Ra4ZrTi2SnO12 [P6_3mc, no. 186] was studied in G0W0@r2SCAN (remark: or more), where its hole mass by G0W0, in the heaviest direction equals 50 mₑ.
A (10-10) slab of FeNiPt [P3_112, no. 151] was studied in r2SCAN, where its surface energy equals 2.14 J/m².
BiHgSbS4 [C2/m] was studied in r2SCAN+D4, where its volume equals 25.4 Å³ per atom.
Within GW (G0W0@r2SCAN), chalcopyrite BeSiN2 is found to have a calculated band gap of 5.72 eV.
Mg6VO7 [R-3, no. 148] (start: HSE06) was studied in DFT (HSE06), where its band gap of the HSE06 run from which G0W0 starts equals 3.31 eV.
Ga2Te3 [I-42d] (temperature: 600, bands: hse06, carriers: holes, doping: 19) was studied in strained cells' levels (r2SCAN, without spin-orbit coupling), where its holes' deformation potential equals 1.6 eV.
Pd12P2H5 [P4mm, no. 99] was studied in r2SCAN, where its density equals 10.02 g/cm³, its energy above competing phases equals 26 meV/atom, its cohesive energy equals 3.81 eV/atom and its states at Fermi level equals 0.29 per eV per atom.
Within HSE06, ZnAu2O4 [C2/m, no. 12] is found to have a calculated least direct gap of 2.60 eV.